Calculations on Ca3PbH2 (Cmcm) with HSE06 + spin-orbit coupling yield a undoped Seebeck coefficient (a, 300 K) of 383 μV/K, a undoped Seebeck coefficient (a, 600 K) of 219 μV/K, a undoped Seebeck coefficient (a, 900 K) of 118 μV/K, a undoped Seebeck coefficient (b, 300 K) of -274 μV/K, a undoped Seebeck coefficient (b, 600 K) of -200 μV/K and a undoped Seebeck coefficient (b, 900 K) of -165 μV/K.